| formula | symmetry | case | theory | remark | smallest-magnitude principal value of the ⁶⁹Ga hyperfine tensor [MHz] | intermediate-magnitude principal value of the ⁶⁹Ga hyperfine tensor [MHz] | largest-magnitude principal value of the ⁶⁹Ga hyperfine tensor [MHz] |
|---|---|---|---|---|---|---|---|
| wurtzite GaN | P63mc | (B_{Ga} + Ca_{Ga}) complex, charge 0, spin 1/2, about Cs symmetry, nucleus: Ga with 4 N at 1.92 to 2.02 Å, 5.25 Å from the atom with the most spin, mean of 2 alike | HSE | the isotropic part lacks core polarization | -7.13 | -9.13 | -9.18 |
| rutile SnO2 | - | (Al_{Sn} + Ga_{Sn}) complex, charge -1, spin 1/2, about Cs symmetry, nucleus: Ga with 6 O at 1.95 to 2.23 Å, part of the defect, 2.23 Å from the atom with the most spin | HSE | the isotropic part lacks core polarization | -27.7 | -28.4 | -29.7 |